Simulation summary

Heusler AlPd2Sc, neutral Al vacancy, Al-rich limit
functional: r2SCAN meta-GGA
remark: ends as Pd on Al's site beside a vacancy of Pd
formation energy: 1.73 eV